At the r2SCAN on HSE06 geometries level, an aluminum vacancy (V_Al) in corundum (Al2O3) (charge +2, spin 3/2, about C1 symmetry, nucleus: O with 3 Al at 1.85 to 1.95 Å, 3.06 Å from the atom with the most spin) (remark: a lower, rearranged state exists; the state is in doubt; in a test radical the isotropic part was over 25% off the all-electron value) shows a ¹⁷O Fermi contact term of -28.9 MHz and an axial component of the ¹⁷O hyperfine tensor, (A∥ − A_iso)/2 of -35.1 MHz.
At the PBEsol on HSE06 geometries level, interstitial Au in alpha-quartz SiO2 [P3221] (charge 0, spin 1/2, about C1 symmetry, nucleus: O with 2 Si at 1.61 to 1.71 Å, 2.51 Å from the atom with the most spin) (remark: this charge is never the stable one) shows a ¹⁷O Fermi contact term of -69.0 MHz, an axial component of the ¹⁷O hyperfine tensor, (A∥ − A_iso)/2 of -23.8 MHz, a ¹⁷O nuclear quadrupole coupling e²Qq/h of -4.39 MHz and a spin density integrated over the atom's Voronoi cell of 0.150 electrons.